formula  symmetry  theory  result
monoclinic WOCl₃  C2/m  PBE  mass per unit volume 3.60 g/cm^3; formation energy ΔEcp relative to the most competing phases 131 meV per atom; cohesive energy per atom 4.32 eV/atom
PdICl  R-3  r²SCAN+rVV10  mass per unit volume 5.46 g/cm^3; formation energy ΔEcp relative to the most competing phases 14 meV per atom; cohesive energy per atom 2.88 eV/atom
hexagonal Ni₃Mn₂Si  P6₃/mmc  r2SCAN  mass per unit volume 7.29 g/cm^3; formation energy ΔEcp relative to the most competing phases 0 meV per atom; cohesive energy per atom 4.62 eV/atom; DOS at the Fermi level 0.55 per eV per atom
orthorhombic TcV₂O₇  Cmmm  r²SCAN+U  mass per unit volume 3.54 g/cm^3; formation energy ΔEcp relative to the most competing phases -2 meV per atom
tetragonal TlKO₂  I4/mcm  r²SCAN+rVV10  mass per unit volume 6.87 g/cm^3; formation energy ΔEcp relative to the most competing phases 182 meV per atom; cohesive energy per atom 3.31 eV/atom
Ti2Co3Sn2  R-3m  r2SCAN  mass per unit volume 8.01 g/cm^3; formation energy ΔEcp relative to the most competing phases 18 meV per atom; cohesive energy per atom 4.65 eV/atom; DOS at the Fermi level 0.24 per eV per atom
trigonal FeYCa₈  P-3m1  r2SCAN  mass per unit volume 1.98 g/cm^3; formation energy ΔEcp relative to the most competing phases 15 meV per atom; cohesive energy per atom 2.53 eV/atom
Mn4Bi2N  I41/amd  r2SCAN  mass per unit volume 7.25 g/cm^3; formation energy ΔEcp relative to the most competing phases 279 meV per atom; cohesive energy per atom 3.14 eV/atom; DOS at the Fermi level 0.33 per eV per atom
rhombohedral MgCdBF₇  R-3  r²SCAN+rVV10  mass per unit volume 4.00 g/cm^3; cohesive energy per atom 4.71 eV/atom
orthorhombic AgCs₂Sb  Cmcm  PBE  mass per unit volume 4.69 g/cm^3; cohesive energy per atom 2.06 eV/atom
orthorhombic UAgRbSe₃  Cmcm  PBE  mass per unit volume 6.19 g/cm^3; formation energy ΔEcp relative to the most competing phases -71 meV per atom; cohesive energy per atom 3.94 eV/atom; DOS at the Fermi level 0.50 per eV per atom
Cs2CrSiN4  F-43m  r²SCAN+rVV10  mass per unit volume 5.20 g/cm^3; formation energy ΔEcp relative to the most competing phases -6 meV per atom; cohesive energy per atom 4.42 eV/atom
tetragonal Au₄Mn₂La  I4/mmm  r2SCAN  mass per unit volume 12.66 g/cm^3; formation energy ΔEcp relative to the most competing phases -19 meV per atom; cohesive energy per atom 4.05 eV/atom; DOS at the Fermi level 0.56 per eV per atom
hexagonal Ru₃LaSi₂  P6/mmm  PBEsol  mass per unit volume 8.45 g/cm^3; DOS at the Fermi level 0.94 per eV per atom
cubic Ni₄ScEr  F-43m  PBE  mass per unit volume 8.57 g/cm^3; DOS at the Fermi level 0.60 per eV per atom
tetragonal Be₃As₂  I4₁/acd  r2SCAN  mass per unit volume 3.96 g/cm^3; formation energy ΔEcp relative to the most competing phases -28 meV per atom; cohesive energy per atom 3.60 eV/atom